## beta-Ga$_2$O$_3$, Be–Al complex (Be$_{Ga}$–Al$_{Ga}$), charge 0, spin 1/2, on the Ga site with 4 O at a mean 1.84 Å and the Ga site with 6 O at a mean 2.00 Å, about C1 symmetry, nucleus: Ga with 6 O at 1.94 to 2.09 Å, 4.2 Å from the atom with the most spin
DD-PBE0 on HSE06 geometries results
remark: the isotropic part lacks core polarization
A$_{iso}$(⁶⁹Ga): -3.03 MHz
Ga-69 dipolar hyperfine constant A$_{dip}$ (A∥ = A$_{iso}$ + 2A_dip): 0.23 MHz

## cubic GaP, Ga-site Os, charge 0, spin 1/2, about C3v symmetry, nucleus: Ga with 4 P at 2.36 Å, 7.78 Å from the atom with the most spin, mean of 3 alike
DD-PBE0 on HSE06 geometries results
remark: the isotropic part lacks core polarization
A$_{iso}$(⁶⁹Ga): 23.8 MHz
Ga-69 dipolar hyperfine constant A$_{dip}$ (A∥ = A$_{iso}$ + 2A_dip): 0.99 MHz

## wurtzite GaN [P63mc], Mn on Ga's site next to a vacancy of Ga, charge 0, spin 5/2, about Cs symmetry, nucleus: Ga with 4 N at 1.93 to 1.95 Å, 3.21 Å from the atom with the most spin, mean of 2 alike
PBEsol on HSE06 geometries results
remark: may be spin-contaminated; not a gapped ground state in this method; the isotropic part lacks core polarization
A$_{iso}$(⁶⁹Ga): 15.0 MHz
Ga-69 dipolar hyperfine constant A$_{dip}$ (A∥ = A$_{iso}$ + 2A_dip): 0.99 MHz

## zinc-blende GaAs, Zn–Ga complex (Zn$_{Ga}$–Ga$_{As}$), charge 0, spin 1/2, about Cs symmetry, nucleus: Ga with 3 As at 2.42 to 2.47 Å and 1 Ga at 2.50 Å, 2.5 Å from the atom with the most spin, mean of 2 alike
PBEsol on HSE06 geometries results
remark: probably depends on the cell's size; the isotropic part lacks core polarization
A$_{iso}$(⁶⁹Ga): 154 MHz
Ga-69 dipolar hyperfine constant A$_{dip}$ (A∥ = A$_{iso}$ + 2A_dip): 28.8 MHz